Simulation summary

Formula, Symmetry, Method, Shear modulus [GPa], Young's modulus [GPa], Negative ratio of transverse to axial strain, Density ρ [g/cm^3], B [GPa], Universal anisotropy
TiMoRh6, No. 123, r2SCAN, 164, 411, 0.25, 11.3, 275, 0.34
Cu2SeS3, Pm, r2SCAN, 31.4, 83.4, 0.33, 4.87, 80.7, 0.89
(AsCl4)(AsF6), P4/n, r2SCAN+rVV10, 8.1, 20.8, 0.29, 3.02, 16.3, 0.55
La3Hf, No. 139, r2SCAN, 21.3, 53.6, 0.26, 7.78, 36.3, 0.59
scandium nickel borocarbide, No. 139, r2SCAN, 78.6, 210, 0.33, 5.43, 210, 1.3
YTi2Fe9, R-3m, r2SCAN, 85.0, 212, 0.25, 6.83, 141, 0.11
CsLiN2H4S2O6, P-1, r2SCAN, 9.6, 24.7, 0.29, 2.71, 16.6, 1.9
ordered Hf0.5ZrTi0.5Cu, No. 99, r2SCAN, 51.0, 134, 0.31, 8.22, 121, 0.39